Calculated properties

crystal, space group, functional, calculated VBM–CBM gap [eV]
TaCoB, P21/m, r2SCAN meta-GGA, 0.0
Br5 Cs3 Cu2, Pnma, HSE06 hybrid DFT, 3.9